Simulation summary

Compound & Symmetry & Case & Method & Remark & Defect formation energy [eV] \\
\hline
Ag4 Al7 Ca3 & P$\bar{1}$ & V$_{\mathrm{Ag}}$ (q = 0) (6-fold site), vs. pure elements, 28 atoms/cell & r²SCAN & - & 1.08 \\
Au1 Ga1 O1 Y4 & P2$_1$/m & Au$_{\mathrm{Ga}}$ (q = 0), vs. pure elements, 28 atoms/cell & GGA-PBEsol & - & -0.30 \\
Cu3 Pt1 Zn4 & Pmma & Zn$_{\mathrm{Pt}}$ (q = 0), vs. pure elements, 32 atoms/cell & GGA-PBEsol & - & 1.08 \\
Ga8 S3 Se3 Te2 & P1 & V$_{\mathrm{Ga}}$ (q = 0) (site 5 of 8), vs. pure elements, 32 atoms/cell & MACE-MPA-0+D3(BJ) (machine-learned potential) & - & 2.19 \\
hexagonal Nb$_5$Ge$_3$ & - & Ge$_{\mathrm{i}}$ (q = 0), 32-atom host supercell, Ge-rich regime & AM05 & doubtful: it includes the strain energy of another functional's geometry & -1.24 \\
Ag6 Ca5 Sr1 & P2/m & V$_{\mathrm{Ca}}$ (q = 0) (site 2 of 3), vs. pure elements, 24 atoms/cell & r2SCAN+rVV10+SOC & doubtful: it includes the strain energy of another functional's geometry & 0.89 \\
ordered InP$_{0.375}$As$_{0.625}$ & P3m1 & V$_{\mathrm{As}}$ (q = 0) (site 2 of 5), vs. pure elements, 48 atoms/cell & OFR2 & doubtful: it includes the strain energy of another functional's geometry & 2.51 \\
TaMo4S10 & Cm & neutral S vacancy (site 5 of 10), 30-atom cell, from the pure elements & PET-OMat-S (machine-learned potential) & doubtful: it includes the strain energy of another functional's geometry & 2.89 \\
Cd4 Hg2 S5 Te1 & C222 & Te$_{\mathrm{S}}$ (q = 0) (site 1 of 3), vs. pure elements, 24 atoms/cell & PET-MAD-S 1.6 (machine-learned potential) & - & 0.54 \\
Al2 Cu4 Hf1 Sr1 & P$\bar{6}$m2 & Sr$_{\mathrm{i}}$ (q = 0), vs. pure elements, 32 atoms/cell & r2SCAN+D3(BJ)-ATM & - & 2.17 \\
Ag1 Mg2 Y1 & Cmcm & Y$_{\mathrm{Mg}}$ (q = 0), vs. pure elements, 32 atoms/cell & LDA & doubtful: it includes the strain energy of another functional's geometry & 0.33 \\
Au13 Pd3 & Amm2 & V$_{\mathrm{Pd}}$ (q = 0) (next to 11 Au and 1 Pd), 32-atom host supercell, Pd-rich regime & PET-MAD-S 1.6 (machine-learned potential) & - & 0.92 \\
Al3 Ni2 Ta1 & P4/mmm & V$_{\mathrm{Ni}}$ (q = 0), vs. pure elements, 24 atoms/cell & r²SCAN & - & 1.16 \\
Y5C & R-3m & neutral C interstitial, 24-atom cell, Y-rich & LDA & doubtful: it includes the strain energy of another functional's geometry & 0.06 \\
Ge4 Ir1 Rh3 & Pm & Ge$_{\mathrm{Ir}}$ (q = 0), vs. pure elements, 32 atoms/cell & HSE & doubtful: it includes the strain energy of another functional's geometry & 0.96 \\
Hf1 Sc2 Zn6 & P6/mmm & V$_{\mathrm{Zn}}$ (q = 0), vs. pure elements, 27 atoms/cell & r²SCAN & - & 1.96 \\
Al1 Co1 V2 & I4/mmm & neutral antisite vanadium on the aluminum sublattice, vs. pure elements, 32 atoms/cell & LDA & doubtful: it includes the strain energy of another functional's geometry & 0.99 \\
Ir1 Na1 S2 & R$\bar{3}$m & Na$_{\mathrm{Ir}}$ (q = 0), vs. pure elements, 28 atoms/cell & PET-OMat-S (machine-learned potential) & - & -0.25 \\
Au7 In6 Sb2 & P$\bar{3}$m1 & O$_{\mathrm{i}}$ (q = 0), vs. pure elements, 45 atoms/cell & MACE-MPA-0 (machine-learned potential) & - & -1.32 \\
Mo5 Ta3 & Im$\bar{3}$m & H$_{\mathrm{i}}$ (q = 0), 32-atom host supercell, Ta-rich regime & PET-OMat-S (machine-learned potential) & - & 0.04 \\
Ag1 Ga3 Sr2 Zn4 & P$\bar{4}$m2 & Ag$_{\mathrm{Zn}}$ (q = 0) (site 3 of 3), vs. pure elements, 30 atoms/cell & GAM & doubtful: it includes the strain energy of another functional's geometry & 0.22 \\
ordered MgBr$_{0.5}$I$_{1.5}$ & Pm & V$_{\mathrm{I}}$ (q = 0) (site 3 of 3), vs. pure elements, 24 atoms/cell & LDA & doubtful: it includes the strain energy of another functional's geometry & 3.88 \\
Se1 Sr6 Te5 & C2/m & Se$_{\mathrm{Te}}$ (q = 0) (site 3 of 3), vs. pure elements, 36 atoms/cell & optB86b-vdW & doubtful: it includes the strain energy of another functional's geometry & -0.52 \\
MgPbSe2 & P-1 & neutral Se vacancy (next to 3 Mg and 3 Pb), 32-atom cell, from the pure elements & HSE & doubtful: it includes the strain energy of another functional's geometry & 2.61 \\
B3 In1 N4 & P3m1 & B$_{\mathrm{i}}$ (q = 0), vs. pure elements, 32 atoms/cell & HSE & doubtful: it includes the strain energy of another functional's geometry & 0.42 \\
YRh3P & I4mm & neutral Rh vacancy (12-fold site), 25-atom cell, from the pure elements & GAM & doubtful: it includes the strain energy of another functional's geometry & 2.02 \\
Hf1 In1 Ru2 & P4/mmm & In$_{\mathrm{Hf}}$ (q = 0), vs. pure elements, 32 atoms/cell & HSE & doubtful: it includes the strain energy of another functional's geometry & 1.79 \\
AuCuIn2Sn4 & P3m1 & neutral In-on-Au antisite, 32-atom cell, from the pure elements & HSE & doubtful: it includes the strain energy of another functional's geometry & 0.69 \\
Hf2 Te3 & R$\bar{3}$ & V$_{\mathrm{Hf}}$ (q = 0) (8-fold site), 30-atom host supercell, Te-rich regime & LDA & doubtful: it includes the strain energy of another functional's geometry & -1.45 \\
O6 Pb1 Sn1 Ti2 & Amm2 & H$_{\mathrm{i}}$ (q = 0), vs. pure elements, 30 atoms/cell & LDA & doubtful: it includes the strain energy of another functional's geometry & 0.67 \\
Al4 As1 Ga4 P7 & P1 & Al$_{\mathrm{Ga}}$ (q = 0) (site 2 of 4), vs. pure elements, 32 atoms/cell & N12 & doubtful: it includes the strain energy of another functional's geometry & -0.15 \\
Ag1 In5 Mg4 & P4/mmm & Mg$_{\mathrm{In}}$ (q = 0) (site 1 of 3), vs. pure elements, 40 atoms/cell & PET-OMat-S (machine-learned potential) & doubtful: it relaxed to a cell whose proportions differ from the given one's by over 8% & 0.15 \\